Relaxed structures from a DFT study of the reaction Si-O + H2S → Si-SH + H-O of one molecule with one Si-O bond in organosilicate glass (SiCOH) with one methyl group to each Si (modelled as Si22C22O33H66)

They can include metastable forms, forms that only their symmetry keeps from distorting, and reference structures, such as a clean host or a free molecule. Many lattices were held, and may come from another functional. Learned potentials proposed many of the starting structures, and made any amorphous part.

A cell of the film after the gas was taken out (22 C, 66 H, 33 O and 22 Si atoms), relaxed in r2SCAN+rVV10:
143
Lattice="11.9226 0.101 -0.072 0.0994 11.7058 -0.0318 -0.0716 -0.0326 11.9666" pbc="T T T"
O 4.558 4.728 -0.027
O 2.169 3.631 0.12
O 0.747 1.397 0.248
O 6.125 0.223 0.423
Si 4.538 0.588 0.492
O 4.37 2.189 0.521
Si 3.661 3.633 0.775
Si 10.028 10.574 0.839
O 6.962 4.566 1.081
H 3.004 8.777 1.128
O 8.418 10.62 1.109
O 10.524 0.343 1.182
H 4.616 8.05 1.21
H 3.183 7.028 1.348
Si 11.744 1.36 1.507
H 0.15 5.594 1.537
H 8.015 7.438 1.46
H 8.383 2.033 1.583
C 3.601 8.002 1.622
Si 7.251 11.614 1.639
H 11.9 9.228 1.659
O 11.1 2.819 1.803
H 10.392 8.315 1.769
O 4.035 11.662 1.829
C 10.834 9.306 1.905
C 7.832 1.476 2.346
O 9.278 4.623 2.304
Si 7.751 5.164 2.364
C 7.707 7.003 2.414
C 3.631 4.018 2.574
C 0.046 5.33 2.595
H 6.692 7.351 2.628
H 7.027 2.124 2.709
Si 10.736 4.084 2.746
H 3.27 5.032 2.766
O 6.347 10.852 2.78
H 1.311 11.361 2.803
C 0.801 0.655 3.014
H 4.651 3.963 2.972
H 1.03 5.025 2.962
H 10.745 9.567 2.965
H 3.003 3.319 3.136
H 11.664 6.33 3.068
H 1.647 1.32 3.216
H 8.52 1.291 3.179
H 8.36 7.396 3.201
Si 4.79 11.169 3.201
Si 3.63 8.293 3.447
O 7.016 4.515 3.673
O 4.049 9.851 3.746
H 1.198 8.53 3.832
H 0.179 0.621 3.914
O 4.789 7.347 4.115
H 5.06 1.705 4.181
O 10.72 3.555 4.292
H 1.782 6.936 4.349
C 2.026 8.002 4.319
C 4.616 0.767 4.529
H 3.579 0.973 4.817
H 11.516 7.558 5.175
Si 7.185 4.794 5.27
H 5.156 0.451 5.427
H 9.763 7.324 5.396
H 2.086 8.356 5.356
O 8.761 4.711 5.63
O 6.735 6.321 5.579
Si 5.373 7.201 5.628
H 6.35 9.437 5.649
Si 10.127 3.848 5.778
C 10.706 7.546 5.908
H 5.157 3.587 5.962
H 9.214 1.582 6.064
H 6.591 2.552 6.091
H 0.138 11.345 6.093
C 6.216 3.569 6.239
H 1.895 11.217 6.224
H 10.632 8.546 6.348
C 5.759 8.85 6.361
O 4.245 6.372 6.467
O 11.16 4.794 6.611
H 4.845 9.412 6.583
C 9.808 2.272 6.674
C 0.99 11.542 6.752
H 0.959 0.918 6.938
H 10.729 1.759 6.959
Si 10.984 6.294 7.231
H 6.294 3.807 7.305
H 6.347 8.743 7.277
H 3.733 1.155 7.587
H 9.246 2.478 7.592
H 2.244 4.357 7.814
H 3.866 3.678 8.043
Si 3.905 6.145 8.041
O 0.962 9.028 8.012
O 9.706 6.287 8.249
O 0.409 6.472 8.176
H 8.293 11.281 8.179
H 4.82 11.532 8.187
C 3.192 4.483 8.347
Si 0.824 10.611 8.333
C 4.205 0.754 8.49
O 2.883 7.313 8.514
H 4.965 1.472 8.818
Si 1.327 7.656 8.808
O 5.293 6.346 8.867
O 11.305 10.994 8.964
O 9.912 8.763 9.084
O 7.592 7.55 9.236
C 8.491 11.266 9.256
H 2.995 4.36 9.418
Si 9.191 7.327 9.386
H 5.19 9.471 9.423
O 2.014 11.001 9.37
H 5.986 3.665 9.518
H 8.498 0.597 9.626
Si 10.003 10.292 9.645
H 11.153 2.84 9.708
Si 2.962 0.46 9.818
H 0.16 4.245 9.761
H 7.615 10.841 9.76
Si 6.14 7.262 9.908
H 7.668 3.848 10.046
O 2.148 1.838 10.104
C 11.727 3.533 10.332
C 5.305 8.844 10.313
C 6.649 3.627 10.387
C 1.121 7.842 10.629
H 4.305 8.671 10.721
H 6.636 2.609 10.792
H 0.122 8.175 10.92
H 1.837 8.593 10.983
H 11.048 3.954 11.081
H 10.702 6.475 11.119
C 9.631 6.687 11.057
H 1.342 6.9 11.147
H 5.877 9.416 11.053
O 3.797 11.657 11.15
Si 1.193 2.548 11.217
H 9.092 5.762 11.285
O 6.375 6.374 11.253
O 10.22 10.18 11.251
Si 6.091 4.828 11.671
H 9.383 7.417 11.833

A cell of the film with the gas or its products, at a minimum along the reaction's path (22 C, 68 H, 33 O, 1 S and 22 Si atoms), relaxed in r2SCAN+rVV10:
146
Lattice="11.9226 0.101 -0.072 0.0994 11.7058 -0.0318 -0.0716 -0.0326 11.9666" pbc="T T T"
H 9.204 6.946 -0.025
O 0.603 1.403 0.125
O 4.432 4.844 0.227
O 2.132 3.553 0.377
O 6.198 0.316 0.689
Si 4.61 0.674 0.668
O 4.43 2.275 0.712
Si 9.886 10.578 0.836
Si 3.628 3.664 1.01
O 6.949 4.579 1.017
H 2.976 8.93 1.141
O 10.509 0.281 1.21
H 4.648 8.358 1.234
H 11.888 9.2 1.209
H 3.325 7.191 1.267
H 10.427 8.209 1.333
H 0.117 5.588 1.383
H 7.908 7.51 1.406
Si 11.691 1.361 1.45
O 8.389 10.601 1.477
C 3.631 8.186 1.608
C 10.851 9.189 1.565
O 11.036 2.81 1.749
H 8.443 2.015 1.916
O 3.926 0.03 1.992
Si 7.249 11.648 1.952
O 9.259 4.664 2.245
Si 7.732 5.196 2.297
C 0.036 5.338 2.446
C 7.663 7.037 2.36
H 6.654 7.357 2.635
C 7.885 1.471 2.685
Si 10.719 4.111 2.657
H 10.867 9.294 2.657
H 1.333 11.418 2.74
C 3.594 4.033 2.811
H 1.026 5.033 2.792
C 0.83 0.718 2.925
H 11.673 6.348 2.914
H 3.235 5.05 2.999
O 6.268 10.913 3.043
H 1.682 1.393 3.056
H 7.112 2.145 3.067
H 8.347 7.428 3.122
H 4.619 3.986 3.198
H 2.971 3.339 3.383
Si 3.591 8.358 3.447
Si 4.691 11.236 3.374
H 8.578 1.242 3.502
O 7.009 4.566 3.625
H 1.145 8.435 3.751
H 0.249 0.724 3.854
O 3.911 9.916 3.862
O 4.791 7.44 4.079
O 10.742 3.624 4.216
H 1.79 6.863 4.261
C 1.981 7.941 4.257
H 4.909 1.768 4.354
C 4.461 0.831 4.697
H 3.416 1.032 4.957
Si 7.213 4.859 5.216
H 11.396 7.671 5.194
H 1.993 8.28 5.3
O 6.748 6.384 5.519
H 4.984 0.524 5.609
O 8.795 4.803 5.553
Si 5.397 7.279 5.582
H 9.664 7.484 5.566
H 6.407 9.502 5.603
Si 10.157 3.931 5.7
H 5.211 3.642 5.948
H 9.186 1.697 6.045
C 10.656 7.652 6
H 6.652 2.616 6.058
C 6.273 3.632 6.212
C 5.825 8.913 6.322
O 4.261 6.464 6.423
H 0.139 11.422 6.373
O 11.209 4.876 6.512
H 10.662 8.635 6.483
H 1.898 11.341 6.502
C 9.845 2.365 6.611
H 4.928 9.485 6.578
H 10.773 1.823 6.812
C 0.985 11.622 7.039
Si 11.019 6.328 7.23
H 6.436 8.78 7.22
H 0.924 0.993 7.265
H 6.363 3.87 7.277
H 8.661 10.472 7.549
H 9.369 2.573 7.576
H 3.689 1.111 7.687
H 2.278 4.442 7.681
H 3.883 3.707 7.851
Si 3.958 6.178 7.993
O 0.474 6.502 8.126
C 3.232 4.505 8.217
O 1.045 9.067 8.188
H 4.751 11.439 8.213
O 9.785 6.21 8.295
O 2.941 7.313 8.546
H 8.455 0.218 8.598
C 4.21 0.687 8.551
Si 0.859 10.626 8.586
C 8.558 10.83 8.579
H 5.029 1.366 8.811
O 5.36 6.37 8.796
Si 1.384 7.628 8.862
H 7.59 10.485 8.955
O 11.335 10.898 9.241
H 3.03 4.308 9.275
O 7.676 7.476 9.308
H 5.279 9.482 9.275
H 11.534 3.154 9.435
O 10.081 8.564 9.39
Si 9.257 7.156 9.504
Si 9.926 10.172 9.621
O 2.034 11.041 9.635
H 5.348 3.73 9.656
H 7.103 3.91 9.772
H 0.568 4.484 9.877
Si 6.167 7.274 9.882
Si 3.051 0.478 9.967
O 2.313 1.902 10.243
C 5.385 8.905 10.198
C 0.069 3.619 10.326
C 6.196 3.694 10.344
H 4.385 8.782 10.624
S 9.06 2.188 10.666
H 6.267 2.678 10.743
C 1.166 7.651 10.691
H 10.117 1.374 10.82
H 11.19 4.085 10.901
H 5.98 9.499 10.902
H 0.144 7.904 10.983
H 8.194 1.243 11.068
C 9.566 6.337 11.121
H 1.433 6.686 11.138
H 1.837 8.406 11.116
H 9.128 5.334 11.156
O 9.637 10.421 11.197
O 3.855 0.029 11.312
Si 1.252 2.586 11.272
H 10.64 6.239 11.306
O 6.233 6.422 11.269
Si 5.924 4.89 11.719

A cell of the film with the gas or its products, at a minimum along the reaction's path (22 C, 68 H, 33 O, 1 S and 22 Si atoms), relaxed in r2SCAN+rVV10:
146
Lattice="11.9226 0.101 -0.072 0.0994 11.7058 -0.0318 -0.0716 -0.0326 11.9666" pbc="T T T"
O 0.642 1.542 0.015
O 2.123 3.749 0.034
Si 4.588 0.686 0.24
H 6.784 1.014 0.395
O 4.095 2.14 0.741
Si 3.592 3.683 0.746
Si 10.235 10.585 0.79
O 7.022 4.623 0.925
H 3.027 8.812 1.024
H 4.326 7.615 1.115
O 10.677 0.351 1.249
H 10.978 8.276 1.269
H 0.429 9.283 1.257
Si 11.868 1.447 1.394
H 2.645 7.119 1.367
H 8.139 7.493 1.405
O 8.722 10.467 1.411
O 4.491 11.367 1.443
H 0.124 5.628 1.461
C 11.314 9.285 1.524
C 3.369 7.918 1.557
O 11.157 2.841 1.815
H 8.964 1.64 2.068
O 9.273 4.582 2.248
Si 7.767 5.19 2.246
C 7.791 7.031 2.33
C 3.561 4.261 2.491
C 11.934 5.507 2.457
H 6.786 7.411 2.539
H 1.645 11.498 2.479
S 7.729 1.494 2.582
H 3.277 5.312 2.578
H 11.302 9.373 2.616
C 1.173 0.8 2.722
H 2.04 1.47 2.72
Si 10.75 4.124 2.718
Si 8.022 11.065 2.758
H 4.569 4.166 2.912
H 1 5.161 2.925
O 6.504 10.517 2.921
H 11.584 6.415 2.959
Si 4.952 11.049 2.967
H 2.877 3.668 3.107
H 8.444 7.364 3.147
Si 3.553 8.308 3.359
O 6.959 4.589 3.529
O 4.007 9.873 3.532
H 0.741 0.805 3.729
H 5.138 1.708 3.714
H 1.172 8.637 3.91
O 4.75 7.386 3.997
C 4.691 0.796 4.122
C 9.021 10.622 4.247
H 10.023 11.063 4.186
H 3.634 0.999 4.322
O 10.752 3.638 4.275
H 9.13 9.537 4.339
H 1.732 7.037 4.434
C 2.009 8.093 4.358
H 5.171 0.585 5.085
Si 7.124 4.83 5.131
H 11.339 7.599 5.059
H 8.546 10.994 5.161
H 9.595 7.371 5.365
H 2.147 8.471 5.378
O 8.698 4.745 5.502
O 6.691 6.358 5.469
Si 5.345 7.26 5.51
H 6.373 9.473 5.499
Si 10.072 3.914 5.728
H 5.08 3.63 5.779
C 10.56 7.609 5.827
H 6.503 2.574 5.853
H 11.89 11.607 5.877
H 9.196 1.64 5.961
C 6.138 3.586 6.056
H 1.727 11.343 6.05
H 10.507 8.62 6.242
C 5.762 8.913 6.216
O 4.213 6.464 6.373
H 4.859 9.5 6.418
C 9.723 2.341 6.616
O 11.052 4.88 6.602
C 0.838 11.691 6.588
H 0.833 1.067 6.761
H 10.624 1.847 6.988
H 6.217 3.767 7.133
H 6.335 8.809 7.143
Si 10.884 6.397 7.176
H 3.635 1.305 7.372
H 9.078 2.548 7.478
H 2.183 4.51 7.794
Si 3.84 6.316 7.948
O 0.849 9.193 7.875
H 3.814 3.856 8.03
H 8.175 11.288 8.007
H 4.694 11.663 7.979
O 0.329 6.624 8.069
O 9.629 6.418 8.222
Si 0.7 10.779 8.185
C 4.105 0.901 8.275
C 3.134 4.665 8.314
O 2.8 7.504 8.331
H 4.888 1.601 8.59
Si 1.248 7.828 8.663
O 5.203 6.562 8.796
O 11.192 11.147 8.843
O 9.841 8.898 9.051
C 8.371 11.371 9.082
O 7.522 7.674 9.237
O 1.898 11.203 9.197
H 6.065 3.958 9.291
H 8.365 0.729 9.359
H 2.952 4.572 9.39
Si 9.124 7.463 9.358
H 11.139 3.136 9.524
H 5.208 9.666 9.476
Si 9.895 10.454 9.541
Si 2.876 0.643 9.625
H 7.5 10.989 9.624
H 0.157 4.53 9.702
O 2.097 2.041 9.926
H 7.736 4.105 9.859
Si 6.057 7.404 9.889
C 6.719 3.826 10.159
C 11.708 3.778 10.207
C 5.268 8.997 10.341
H 6.713 2.767 10.437
C 1.072 8.021 10.486
H 4.25 8.847 10.712
H 0.067 8.333 10.778
H 1.773 8.791 10.829
O 3.614 0.132 10.98
H 11.017 4.151 10.97
C 9.583 6.838 11.028
H 1.315 7.089 11.01
Si 1.148 2.727 11.059
H 10.657 6.641 11.093
H 5.838 9.513 11.122
O 6.236 6.463 11.208
O 10.091 10.432 11.155
H 9.055 5.909 11.269
Si 6.099 4.873 11.543
O 6.06 0.703 11.695
O 4.525 4.56 11.817
H 9.322 7.576 11.791

A cell of the film after the reaction (22 C, 68 H, 33 O, 1 S and 22 Si atoms), relaxed in r2SCAN+rVV10:
146
Lattice="11.9226 0.101 -0.072 0.0994 11.7058 -0.0318 -0.0716 -0.0326 11.9666" pbc="T T T"
O 0.641 1.547 0.016
O 2.135 3.745 0.04
Si 4.586 0.673 0.228
H 6.782 0.995 0.374
O 4.104 2.128 0.734
Si 3.611 3.674 0.738
Si 10.242 10.572 0.787
O 7.028 4.621 0.927
H 2.988 8.801 1.032
H 4.281 7.597 1.115
O 10.689 0.336 1.246
H 10.979 8.259 1.27
H 0.43 9.265 1.268
Si 11.873 1.439 1.396
H 2.599 7.114 1.393
H 8.117 7.495 1.382
O 8.726 10.461 1.399
O 4.49 11.353 1.43
H 0.181 5.589 1.499
C 11.313 9.268 1.527
C 3.332 7.909 1.567
O 11.153 2.824 1.83
H 8.96 1.65 2.047
O 9.287 4.593 2.238
Si 7.779 5.195 2.242
C 7.794 7.036 2.318
H 1.692 11.51 2.443
C 3.6 4.259 2.481
H 6.792 7.412 2.547
S 7.722 1.494 2.552
H 3.302 5.306 2.568
C 0.035 5.377 2.564
H 11.294 9.355 2.619
C 1.189 0.794 2.714
H 2.035 1.489 2.732
Si 10.75 4.111 2.73
Si 8.024 11.068 2.742
H 4.616 4.179 2.885
O 6.508 10.518 2.907
H 1.009 5.124 2.991
H 11.604 6.395 2.976
Si 4.954 11.045 2.955
H 2.935 3.658 3.11
H 8.464 7.378 3.117
Si 3.539 8.31 3.364
O 6.977 4.595 3.529
O 4.012 9.87 3.524
H 0.757 0.758 3.72
H 5.121 1.71 3.688
H 1.173 8.686 3.948
O 4.734 7.38 3.996
C 4.692 0.795 4.106
C 9.024 10.64 4.235
H 10.019 11.096 4.177
H 3.635 0.985 4.321
O 10.72 3.619 4.285
H 9.148 9.556 4.327
H 1.705 7.068 4.449
C 2.004 8.119 4.38
H 5.189 0.593 5.062
Si 7.12 4.838 5.131
H 11.352 7.618 5.069
H 8.54 11.004 5.148
H 9.606 7.365 5.345
H 2.162 8.484 5.401
O 8.687 4.751 5.527
O 6.683 6.367 5.462
Si 5.329 7.257 5.509
H 6.314 9.493 5.502
H 5.066 3.63 5.735
Si 10.058 3.914 5.743
C 10.561 7.612 5.823
H 6.492 2.583 5.851
H 11.887 11.587 5.858
H 9.184 1.641 6.003
C 6.117 3.594 6.04
H 1.727 11.361 6.043
H 10.486 8.621 6.243
C 5.728 8.912 6.222
O 4.205 6.451 6.373
H 4.818 9.477 6.45
C 9.71 2.351 6.65
O 11.053 4.883 6.597
C 0.826 11.693 6.574
H 0.797 1.071 6.742
H 10.61 1.861 7.028
H 6.166 3.78 7.117
H 6.32 8.807 7.138
Si 10.881 6.4 7.172
H 3.641 1.327 7.372
H 9.064 2.567 7.509
H 2.185 4.5 7.787
Si 3.834 6.313 7.949
O 0.851 9.197 7.863
H 8.188 11.33 8.019
H 4.694 11.678 7.972
H 3.814 3.855 8.062
O 0.325 6.628 8.068
O 9.624 6.417 8.213
Si 0.696 10.782 8.172
C 4.106 0.915 8.274
C 3.126 4.665 8.323
O 2.798 7.504 8.329
H 4.889 1.61 8.598
Si 1.246 7.833 8.657
O 5.199 6.559 8.793
O 11.19 11.146 8.834
O 9.835 8.898 9.04
C 8.374 11.378 9.098
O 7.518 7.675 9.229
O 1.894 11.212 9.18
H 6.17 3.988 9.266
Si 9.119 7.463 9.35
H 8.364 0.727 9.41
H 2.925 4.584 9.396
H 5.194 9.659 9.487
Si 9.898 10.45 9.539
Si 2.871 0.649 9.617
H 11.13 3.154 9.551
H 7.499 10.977 9.619
H 0.16 4.54 9.712
O 2.093 2.046 9.926
H 7.809 4.059 9.931
Si 6.056 7.399 9.886
C 6.766 3.818 10.167
C 11.712 3.793 10.224
C 5.263 8.987 10.348
H 6.705 2.756 10.427
C 1.066 8.035 10.478
H 4.247 8.832 10.725
H 0.057 8.339 10.768
H 1.759 8.813 10.819
O 3.604 0.127 10.971
H 11.033 4.173 10.995
C 9.584 6.837 11.019
H 1.315 7.108 11.008
Si 1.152 2.732 11.064
H 10.658 6.635 11.076
H 5.836 9.501 11.129
O 6.244 6.453 11.2
O 10.107 10.418 11.151
H 9.054 5.912 11.265
Si 6.117 4.864 11.537
O 6.055 0.682 11.676
O 4.542 4.54 11.795
H 9.333 7.577 11.784

A cell of the film after the gas was taken out (22 C, 66 H, 33 O and 22 Si atoms), relaxed in r2SCAN+rVV10:
143
Lattice="11.9226 0.101 -0.072 0.0994 11.7058 -0.0318 -0.0716 -0.0326 11.9666" pbc="T T T"
O 4.586 4.737 0.014
O 2.199 3.634 0.137
O 0.753 1.413 0.24
O 6.143 0.206 0.357
Si 4.56 0.583 0.441
O 4.406 2.186 0.486
Si 3.694 3.619 0.787
Si 10.069 10.58 0.819
O 8.451 10.62 1.039
O 7.02 4.585 1.065
H 2.921 8.691 1.129
O 10.555 0.342 1.21
H 4.422 7.752 1.184
H 2.871 6.951 1.449
Si 11.781 1.356 1.519
H 8.401 2.021 1.543
H 8.03 7.444 1.504
H 0.249 5.549 1.632
C 3.433 7.87 1.643
Si 7.272 11.598 1.573
H 10.399 8.309 1.738
H 11.915 9.212 1.664
O 4.063 11.648 1.776
O 11.143 2.807 1.855
C 10.845 9.296 1.888
C 7.832 1.464 2.292
O 9.319 4.621 2.322
Si 7.788 5.155 2.372
C 7.733 6.993 2.454
H 7.017 2.111 2.634
C 3.665 3.948 2.596
C 0.09 5.303 2.688
H 6.718 7.33 2.68
O 6.376 10.815 2.705
Si 10.761 4.067 2.798
H 3.291 4.952 2.819
H 1.372 11.336 2.76
H 10.736 9.551 2.949
C 0.875 0.631 2.993
H 4.687 3.896 2.99
H 8.497 1.283 3.144
H 3.047 3.224 3.138
H 1.051 4.996 3.11
H 11.689 6.315 3.131
Si 4.82 11.122 3.133
H 1.731 1.287 3.177
H 8.39 7.38 3.241
Si 3.584 8.247 3.445
O 4.083 9.793 3.646
O 7.04 4.478 3.66
H 0.277 0.593 3.908
H 1.188 8.606 3.942
O 4.739 7.284 4.097
H 5.106 1.634 4.161
O 10.704 3.528 4.339
C 2.017 8.064 4.41
C 4.655 0.692 4.49
H 1.734 7.01 4.494
H 3.622 0.9 4.787
H 11.467 7.615 5.182
Si 7.168 4.76 5.261
H 5.196 0.354 5.379
H 9.722 7.314 5.388
H 2.137 8.454 5.429
O 6.707 6.288 5.552
Si 5.34 7.158 5.606
H 6.307 9.399 5.61
O 8.734 4.686 5.662
Si 10.113 3.847 5.822
H 5.125 3.559 5.926
C 10.652 7.569 5.909
H 6.554 2.519 6.075
H 0.112 11.403 6.055
H 9.248 1.567 6.156
C 6.18 3.538 6.216
H 1.869 11.252 6.163
H 10.535 8.564 6.35
C 5.715 8.815 6.324
O 4.229 6.325 6.464
H 4.798 9.375 6.54
O 11.138 4.823 6.628
C 0.975 11.587 6.702
C 9.814 2.289 6.756
H 0.96 0.963 6.887
H 10.739 1.804 7.076
Si 10.96 6.328 7.235
H 6.301 8.718 7.244
H 6.245 3.777 7.282
H 3.724 1.212 7.551
H 9.227 2.509 7.655
H 2.205 4.384 7.876
Si 3.888 6.158 8.045
O 0.958 9.073 7.962
H 3.825 3.696 8.089
H 4.803 11.579 8.141
O 0.395 6.521 8.159
H 8.261 11.36 8.245
O 9.695 6.325 8.27
Si 0.814 10.656 8.283
C 3.162 4.51 8.394
C 4.193 0.802 8.451
O 2.875 7.353 8.469
H 4.958 1.512 8.783
Si 1.322 7.707 8.77
O 5.274 6.371 8.87
O 11.292 11.036 8.908
O 9.884 8.814 9.074
O 7.57 7.585 9.235
O 2.001 11.049 9.322
C 8.494 11.327 9.315
Si 9.172 7.377 9.391
H 5.151 9.487 9.44
H 5.973 3.7 9.519
H 2.982 4.403 9.469
Si 10.014 10.339 9.636
H 8.52 0.653 9.696
H 11.147 2.909 9.747
Si 2.954 0.498 9.781
H 0.174 4.302 9.803
H 7.633 10.902 9.842
Si 6.123 7.285 9.912
H 7.663 3.882 10.02
O 2.142 1.872 10.092
C 5.274 8.858 10.327
C 11.741 3.588 10.37
C 6.651 3.656 10.376
C 1.13 7.915 10.589
H 4.277 8.672 10.737
H 6.646 2.635 10.773
H 0.129 8.24 10.885
H 1.837 8.681 10.928
H 11.078 4.011 11.132
C 9.61 6.762 11.072
H 1.367 6.983 11.117
H 5.842 9.431 11.068
O 3.8 11.676 11.099
Si 1.205 2.574 11.225
H 10.689 6.603 11.16
O 10.304 10.217 11.232
H 9.111 5.812 11.292
O 6.37 6.396 11.255
Si 6.111 4.846 11.677
H 9.308 7.482 11.837

A cell of the film with the gas or its products, at a minimum along the reaction's path (22 C, 68 H, 33 O, 1 S and 22 Si atoms), relaxed in r2SCAN+rVV10:
146
Lattice="11.9226 0.101 -0.072 0.0994 11.7058 -0.0318 -0.0716 -0.0326 11.9666" pbc="T T T"
O 5.885 0.174 0.092
O 5.248 3.735 0.144
H 8.958 3.862 0.139
O 0.521 2.126 0.204
Si 6.626 4.613 0.18
Si 4.255 0.204 0.261
O 2.584 3.827 0.307
Si 9.981 10.899 0.496
O 8.363 10.876 0.696
O 10.435 0.687 0.845
O 3.839 1.63 0.888
Si 3.947 3.25 0.992
H 2.773 7.573 1.344
O 3.951 10.773 1.324
Si 7.086 11.686 1.277
Si 11.598 1.679 1.402
H 4.23 6.572 1.395
H 10.468 8.645 1.377
H 8.269 2.094 1.479
H 7.988 7.765 1.546
H 11.888 9.696 1.467
C 10.801 9.665 1.594
O 6.899 4.938 1.746
C 3.322 6.839 1.948
H 2.696 5.95 2.035
C 7.54 1.554 2.082
O 10.843 2.909 2.142
H 0.531 5.428 2.128
H 1.5 11.654 2.119
H 6.706 2.228 2.297
O 6.34 10.785 2.419
O 9.446 5.089 2.486
C 7.861 7.47 2.592
H 10.576 9.876 2.646
C 0.801 0.716 2.65
Si 4.761 10.512 2.736
C 4.087 3.663 2.776
Si 7.938 5.642 2.771
H 6.886 7.85 2.913
H 8.032 1.313 3.033
H 4.378 4.692 2.986
H 1.503 1.434 3.091
Si 10.67 4.21 3.095
H 4.863 3.025 3.205
C 0.263 5.152 3.153
H 8.631 7.985 3.175
O 4.604 8.98 3.177
H 3.153 3.443 3.307
H 0.246 0.249 3.471
H 1.123 4.645 3.604
Si 3.74 7.645 3.555
H 0.087 6.076 3.714
H 4.106 0.973 3.8
H 1.52 8.68 3.928
C 4.15 11.628 4.068
O 7.518 5.166 4.247
H 3.104 11.405 4.301
H 6.625 2.326 4.539
O 4.732 6.721 4.479
C 2.243 8.125 4.539
O 10.332 3.701 4.608
H 1.743 7.229 4.925
H 4.738 11.508 4.985
H 9.948 7.961 5.098
C 6.262 2.838 5.435
H 5.178 2.948 5.353
H 7.467 8.173 5.357
H 2.512 8.739 5.406
H 11.61 8.397 5.536
H 6.081 9.258 5.506
Si 7.112 4.464 5.646
H 0.127 10.906 5.766
C 10.602 8.238 5.932
C 6.568 8.38 5.944
Si 5.428 6.936 5.95
H 1.835 11.162 6.128
Si 10.086 4.063 6.181
H 6.46 2.192 6.294
H 10.242 9.184 6.349
H 0.581 0.78 6.375
O 6.161 5.548 6.395
O 8.492 4.208 6.467
O 10.838 5.475 6.501
C 0.82 11.409 6.45
H 3.744 4.123 6.893
H 2.102 4.813 6.851
H 10.41 1.75 6.976
O 4.224 7.183 7.022
H 6.875 8.624 6.965
Si 10.581 6.914 7.215
H 3.059 1.251 7.317
C 10.74 2.746 7.286
H 11.834 2.756 7.338
C 2.975 4.623 7.488
H 3.839 11.39 7.767
O 9.144 6.853 7.974
C 3.567 0.717 8.127
H 7.972 0.401 8.215
Si 3.586 6.22 8.173
O 1.168 9.266 8.169
Si 0.539 10.764 8.155
H 4.535 1.199 8.274
H 10.359 2.915 8.299
H 2.669 3.936 8.285
O 11.703 7.154 8.366
O 10.867 10.805 8.39
S 6.021 3.324 8.838
O 2.367 7.027 8.85
Si 1.032 7.897 9.039
O 8.831 9.243 9.014
C 8.33 0.319 9.247
H 6.46 2.139 9.294
O 4.699 5.995 9.338
O 6.95 7.396 9.266
Si 8.549 7.654 9.259
O 1.258 11.628 9.338
Si 9.6 10.618 9.391
H 8.803 1.268 9.521
Si 2.557 0.702 9.663
H 5.079 3.404 9.789
H 11.539 4.088 9.796
H 7.461 0.16 9.899
H 1.009 5.074 9.92
H 4.578 9.091 10.08
O 2.193 2.201 10.185
Si 5.714 6.921 10.211
H 8.271 4.063 10.447
C 0.389 4.404 10.52
C 9.324 7.122 10.843
H 10.398 7.324 10.831
C 0.867 8.284 10.83
O 3.499 11.633 10.809
C 4.894 8.421 10.886
O 10.191 10.51 10.906
H 9.18 6.056 11.032
H 11.899 8.977 10.978
H 1.739 8.88 11.129
H 11.808 5.105 11.215
Si 1.396 3.088 11.305
H 7.833 2.62 11.353
C 8.022 3.693 11.444
O 6.297 6.002 11.413
H 0.852 7.376 11.442
H 4.015 8.177 11.488
H 5.594 8.975 11.523
H 8.882 7.675 11.678
